Simulation summary

When MnCoGe (Ima2, orthorhombic) is calculated with DFT (r2SCAN), the mean Bader charge on manganese atoms is 0.72 e, the mean Bader charge on cobalt atoms is -0.20 e and the mean Bader charge on germanium atoms is -0.52 e. When Ba3In4Ge2 (C2/m, monoclinic) is calculated with DFT (r2SCAN) (remark: metallic, and in good metals electrons carry most of the heat), the ratio of bulk to shear moduli (K/G) is 1.42, the longitudinal wave velocity is 3.49 km/s, the vt is 2.10 km/s, the mean sound speed is 2.33 km/s, the Debye temp. is 216 K and the minimum lattice contribution to the thermal conductivity is 0.42 W/m·K. We ran DFT (r2SCAN) on Ta5Nb4Sn2 (P-1, triclinic) and found that its number of electrons in occupied 5d states per Ta atom is 4.0, its Ta 5d-band center vs. EF (occupied states) is -1.85 eV, its number of electrons in occupied 4d states per Nb atom is 4.3, its Nb 4d-band center vs. EF (occupied states) is -1.81 eV, its number of electrons in occupied 5s states per Sn atom is 1.3 and its Sn 5s-band center vs. EF (occupied states) is -8.11 eV. We ran r2SCAN+U on SrCa7Mn8O23 (Pm, monoclinic) and found that its computed energy band gap is 0.0 eV.